formula  symmetry  method  result
iron tantalum niobium selenide FeTaNb2Se10  Pm  r2SCAN+rVV10  electron occupation of the 3d subshell per iron atom 6.5; band center ε_3d − E_F of occupied Fe states -2.77 eV; electron occupation of the 5d subshell per tantalum atom 3.9; electron occupation of the 4d subshell per niobium atom 4.0; electron occupation of the 4p subshell per selenium atom 4.3; band center ε_4p − E_F of occupied Se states -3.66 eV
Ti3Au2In3  P-62m  r2SCAN  electron occupation of the 3d subshell per titanium atom 2.9; band center ε_3d − E_F of occupied Ti states -1.80 eV; electron occupation of the 5d subshell per gold atom 9.5; band center ε_5d − E_F of occupied Au states -5.62 eV; electron occupation of the 5s subshell per indium atom 1.2; band center ε_5s − E_F of occupied In states -6.16 eV
NiAuZn  Cm  r2SCAN  electron occupation of the 3d subshell per nickel atom 9.0; band center ε_3d − E_F of occupied Ni states -1.35 eV; electron occupation of the 5d subshell per gold atom 9.7; band center ε_5d − E_F of occupied Au states -5.07 eV; electron occupation of the 3d subshell per zinc atom 10; band center ε_3d − E_F of occupied Zn states -7.53 eV
potassium strontium cadmium sulfide K2SrCd2S4  C2/m  r2SCAN+rVV10  electron occupation of the 3p subshell per potassium atom 6.0; centre of gravity of the occupied K 3p states with respect to the top of the valence band -13.34 eV; electron occupation of the 4d subshell per cadmium atom 10; centre of gravity of the occupied Cd 4d states with respect to the top of the valence band -8.02 eV; electron occupation of the 3p subshell per sulfur atom 5.3; centre of gravity of the occupied S 3p states with respect to the top of the valence band -1.64 eV
tetragonal LaOF  P4/nmm  r2SCAN  electron occupation of the 5d subshell per lanthanum atom 1.1; centre of gravity of the occupied La 5d states with respect to the top of the valence band -2.16 eV; electron occupation of the 4f subshell per lanthanum atom 0.2; centre of gravity of the occupied La 4f states with respect to the top of the valence band -1.17 eV; electron occupation of the 2p subshell per oxygen atom 4.7; centre of gravity of the occupied O 2p states with respect to the top of the valence band -1.02 eV
thallium mercury plutonium oxide Tl4HgPu3O12  C2/m  r2SCAN+U  electron occupation of the 6s subshell per thallium atom 1.8; centre of gravity of the occupied Tl 6s states with respect to the top of the valence band -3.02 eV; electron occupation of the 6p subshell per thallium atom 0.5; centre of gravity of the occupied Tl 6p states with respect to the top of the valence band -3.15 eV; electron occupation of the 5d subshell per mercury atom 9.8; centre of gravity of the occupied Hg 5d states with respect to the top of the valence band -5.69 eV
Sr-Y-Rh-Sn compound Sr2YRh4Sn3  P-4m2  r2SCAN  electron occupation of the 5p subshell per tin atom 2.9; band center ε_5p − E_F of occupied Sn states -2.93 eV
La-Cu-Al compound LaCuAl  P21/c  r2SCAN  electron occupation of the 5d subshell per lanthanum atom 2.3; band center ε_5d − E_F of occupied La states -1.98 eV; electron occupation of the 4f subshell per lanthanum atom 0.2; band center ε_4f − E_F of occupied La states -1.58 eV; electron occupation of the 3d subshell per copper atom 9.7; band center ε_3d − E_F of occupied Cu states -3.48 eV
indium gallium iodide InGa5I6  C2/m  r2SCAN+rVV10  electron occupation of the 5s subshell per indium atom 1.9; centre of gravity of the occupied In 5s states with respect to the top of the valence band -3.33 eV; electron occupation of the 5p subshell per indium atom 1.0; electron occupation of the 4s subshell per gallium atom 1.9; centre of gravity of the occupied Ga 4s states with respect to the top of the valence band -4.24 eV; electron occupation of the 4p subshell per gallium atom 1.1
Hf3FePd12  P4/mmm  r2SCAN  electron occupation of the 5d subshell per hafnium atom 2.7; band center ε_5d − E_F of occupied Hf states -3.45 eV; electron occupation of the 3d subshell per iron atom 6.3; band center ε_3d − E_F of occupied Fe states -4.27 eV; electron occupation of the 4d subshell per palladium atom 9.3; band center ε_4d − E_F of occupied Pd states -3.30 eV
barium chromium niobium sulfide Ba2CrNbS6  C2/m  r2SCAN  electron occupation of the 5p subshell per barium atom 6.0; centre of gravity of the occupied Ba 5p states with respect to the top of the valence band -12.38 eV; electron occupation of the 3d subshell per chromium atom 4.7; centre of gravity of the occupied Cr 3d states with respect to the top of the valence band -2.23 eV; electron occupation of the 4d subshell per niobium atom 3.8; electron occupation of the 3p subshell per sulfur atom 4.9
CsKGeF6  P312  r2SCAN  electron occupation of the 4p subshell per germanium atom 0.7; centre of gravity of the occupied Ge 4p states with respect to the top of the valence band -3.17 eV; electron occupation of the 2p subshell per fluorine atom 5.7; centre of gravity of the occupied F 2p states with respect to the top of the valence band -1.21 eV